Formula & Case & Method & Remark & Result \\
\hline
β-Si3N4(0001) with a mixed termination of 6.0 NH and 6.0 F per nm² & etch step (*N)2(*NH)SiF + HCl(g) → (*N)(*NH)SiClF + *NH (HCl breaking the Si-N back bond (to *N)), 1.50 nm² surface cell & HSE06-D3(BJ)//r2SCAN+rVV10 & one edge is a state of the slab's back & calculated initial thin-slab band gap including surface states 4.98 eV; energy of the highest occupied state of the initial slab, referenced to vacuum -6.93 eV; lowest unoccupied level of the slab relative to the vacuum level before reaction -1.95 eV; calculated post-reaction thin-slab bandgap (products adsorbed, surface states included) 5.02 eV \\
Ge(111) with a monolayer of H (one on each outermost Ge atom) & etch step (*Ge)SiH2F → *GeF + SiH2(g) (SiH2 leaving), 1.25 nm² surface cell & HSE06-D3(BJ)//r2SCAN+rVV10 & its k-points omit Γ, so the gap may be too wide; other bonds change too; the saddle covers only part of the step & calculated thin-slab bandgap (transition state, surface states included) 1.64 eV \\
bare α-Al2O3(0001) & reaction SiH2Cl2 → SiH2Cl* + Cl* (dissociative adsorption), 1.37 nm² cell & HSE06-D3(BJ)//r2SCAN+rVV10 & - & calculated band gap of the thin slab before the reaction step (surface states included) 6.16 eV; energy of the slab's highest occupied state with respect to vacuum prior to reaction -7.44 eV; slab LUMO energy relative to vacuum before the reaction step -1.28 eV; calculated electronic gap of the thin slab model with its surface states in the TS structure 5.84 eV; calculated electronic gap of the thin slab model with its surface states after reaction and before any product desorbs 6.02 eV \\
Si0.5Ge0.5(100)(2×1) with two H per dimer (one on each atom) & etch step (*Si)GeF3 + HF(g) → *SiH + GeF4(g) (HF breaking the last Ge-Si back bond; once the site has reacted with 2 HF), surface Ge with pre-reaction bonds to F of 1.73, 1.75 and 1.75 Å and to Si of 2.39 Å, of which the 2.39 Å one breaks, lateral cell area 1.22 nm² & HSE06-D3(BJ)//r2SCAN+rVV10 & its k-points omit Γ, so the gap may be too wide; may include the relief of strain in an etched pit; one random arrangement of the alloy & calculated Eg (thin slab with surface states, after the step, any gaseous product desorbed) 2.23 eV; slab HOMO energy vs. vacuum after reaction, with any gas-phase product removed -5.31 eV; lowest unoccupied energy level of the slab relative to vacuum after the reaction step and removal of any gaseous product -3.07 eV \\
Si(100)-(2×1), with one H on each dimer atom & reaction Si-H* + Ta(NtBu)(NEt2)3 → Si-Ta(NtBu)(NEt2)2* + HNEt2 (ligand exchange on a hydrogen-ended surface), 1.18 nm² cell & HSE06-D3(BJ)//r2SCAN+rVV10 & its k-points omit Γ, so the gap may be too wide & calculated band gap of the thin slab before the reaction step (surface states included) 2.12 eV; energy of the slab's highest occupied state with respect to vacuum prior to reaction -5.51 eV; slab LUMO energy relative to vacuum before the reaction step -3.39 eV; calculated thin-slab Eg including surface states after reaction and desorption of any gaseous byproduct 2.11 eV; slab HOMO energy vs. vacuum after reaction (any gas-phase product removed) -4.66 eV; slab LUMO energy relative to vacuum after the reaction step (any gaseous product removed) -2.55 eV \\